DFT results

Calculations on a Sb dopant on a Ru site in Ba₃ZrRu₂O₉ (barium zirconium ruthenium oxide) (P6₃/mmc) (substitution level 1/4) with PBEsol yield an energy of substitution of -0.7 eV.
With SCAN+rVV10, we obtain for the (11-20) surface of MgCd3STe3 (R3m) (11.2 Å film) a CBM depth below vacuum of 4.0 eV.
Calculations on RhNi₃ intermetallic (Pm3̄m) with PBEsol yield a lattice parameter a of 3.561 Å, a calculated density of 10.26 g/cm³, an average distance from each atom to its closest neighbor of 2.518 Å and a shortest interatomic distance d_min of 2.518 Å.
With HSE06, we obtain for LaInZnTe3 (P21/m) a mean shortest distance from Te to any other atom of 2.866 Å.